Simulation summary

[revTPSS] GaTe, sheet, on the lattice of GaSe (remark: doubtful): hole mass (harmonic mean over directions) = 0.176 m_e
[DFT-PBEsol] hcp Zn (space group P63/mmc): density = 7.776 g/cm³, mean distance to the nearest neighbour = 2.656 Å; vs measured: density = 7.14 g/cm³ (hcp, 293 K)
[DFT-r2SCAN] CsCl-type MgRh: melting point = 1705 K, Poisson's ratio (Hill average) = 0.283, longitudinal speed of sound in a polycrystal = 5.510 km/s, transverse speed of sound in a polycrystal = 3.031 km/s, elastic Debye temperature = 410.3 K
[DFT (LDA)] rhombohedral CsSe2O6 (space group R-3m), in the unit cell of CsTe2O6 (remark: doubtful): density of states within about 0.4 eV of the Fermi level = 0.278 states/eV per atom
[TPSS] rhombohedral FeRuBi2O6 (space group R3) (remark: doubtful: it includes the strain energy of another functional's geometry): formation energy = -1.1 eV/atom
[revPBE] monoclinic iron monosilicide (space group C2/m) (remark: doubtful: it includes the strain energy of another functional's geometry): energy relative to the P213 structure = 159.4 meV/atom
[SCAN] HfZr2WN4 (space group P3m1), at 4.5 GPa: density of states within about 0.2 eV of the Fermi level = 0.386 states/eV per atom
[DFT-PBEsol] monoclinic Ti3Nb5N8 (space group P2/m), uniaxial [010] strain of -3%: lattice constant a = 5.339 Å, lattice constant b = 2.955 Å, lattice constant c = 10.28 Å, density = 7.514 g/cm³, mean distance to the nearest neighbour = 2.124 Å, shortest distance from Nb to its first shell of neighbours = 2.168 Å
[PBE+U] rhombohedral Cr2Co2BaO8 (space group R-3): net magnetic moment = 0.3 μB/atom
[r2SCAN+rVV10] orthorhombic LaBiO3 (space group Pmm2): hole mass (harmonic mean over directions) = 3.402 m_e
[DFT-PBEsol] cubic HgAg2Ge (space group F-43m): lowest optical phonon at the zone centre (negative if imaginary) = 57.27 cm⁻¹
[LAK] monoclinic Sn3GeO8 (space group P2): volume = 11 Å³/atom
[DFT-PBE] rhombohedral silver chromium disulfide (space group R3m): shear modulus (Hill average) = 28.64 GPa, Young's modulus (Hill average) = 76.58 GPa, elastic constant C11 = 115.2 GPa, elastic constant C12 = 45.37 GPa, elastic constant C13 = 59.52 GPa, elastic constant C33 = 160.0 GPa
[revPBE] hexagonal Sc2Zn2O5 (space group P63/mmc): hole mass (harmonic mean over directions) = 0.883 m_e
[DFT-PBEsol] MoSSe, two-dimensional crystal: ionization energy = 5.6 eV
[DFT-PBEsol] rhombohedral GaBP2 (space group R3m), uniaxial [0001] strain of -1%: theoretical band gap = 0.4 eV
[MACE-MPA-0 (machine-learned potential)] tetragonal Pd2SrAs2 (space group P4/nmm): volume = 20 Å³/atom
[DFT-PBEsol] rhombohedral GaIn3O6 (space group R32), (10-10) biaxial strain, ε = +2.25%: strain normal to the (10-10) plane = -1.962 %
[PBE+D3(BJ)] monoclinic As4SSe3I4 (space group Pm): mean electron effective mass = 0.24 m_e
[DFT-PBEsol] alpha-SnWO4, (010) biaxial strain, ε = +1.2% (remark: doubtful): hole mass (harmonic mean over directions) = 2.193 m_e
[DFT-PBE] LiNbO3-type lithium tantalate (remark: doubtful): mean electron effective mass = 1.01 m_e
[DFT-PBE] hexagonal TlGaY (space group P-62m): density of states within about 0.2 eV of the Fermi level = 0.649 states/eV per atom
[DFT-PBE] ScAg2 (space group I4/mmm): volume = 19 Å³/atom
[DFT-PBEsol] Na2Zn2O3 (space group P43212): hole mass (harmonic mean over directions) = 0.827 m_e
[SevenNet-0 (machine-learned potential)] CoNiGeSi (space group Pm): formation energy = -0.4 eV/atom
[DFT-r2SCAN] trigonal Mo2WN3 (space group P-3m1), uniaxial [0001] strain of -1%: lattice constant a = 2.857 Å, lattice constant c = 16.98 Å, density = 11.56 g/cm³, mean distance to the nearest neighbour = 2.167 Å, shortest distance from W to its first shell of neighbours = 2.165 Å, longest distance from W to its first shell of neighbours = 2.169 Å
[DFT-PBE] monoclinic W2SiGeO8 (space group Pm): mean distance from the W site to its 6 nearest neighbours = 2.036 Å
[DFT-r2SCAN] IrCu3 (space group Fm-3m): lowest optical phonon at the zone centre (negative if imaginary) = 146.2 cm⁻¹
[rev-vdW-DF2] hexagonal NiBNP (space group P-6m2), (0001) biaxial strain, ε = -1.2%: volume = 14 Å³/atom
[revPBE] hexagonal tungstic oxide (space group P6/mmm): theoretical smallest direct gap = 1.410 eV; vs measured: WO3 (P21/c): smallest direct gap = 3.5 eV (direct optical gap, photoelectrochemical)
[DFT-PBEsol] rhombohedral GeSi4 (space group R-3m), [11-20], [1-100] shear strain component = +1.8%: mean distance to the nearest neighbour = 2.356 Å, shortest distance from Ge to its first shell of neighbours = 2.374 Å, longest distance from Ge to its first shell of neighbours = 2.402 Å
[r2SCAN0] Sb4Al2P3As3 (space group P3m1): theoretical band gap = 0.0 eV